Computed values

compound	case	theory	WBI(V–Cl)	Wiberg bond index (WBI) of the V–oxo bond	WBI of the V–O(hydroxide) bond	lowest V–OH2 Wiberg bond index	highest WBI among the V–H2O bonds
aqueous [VOCl2(OH)(H2O)2]	distorted octahedral, singlet	ωB97M-V/SMD//B3LYP-D4 with no outer waters	0.65	2.16	1.11	0.14	0.27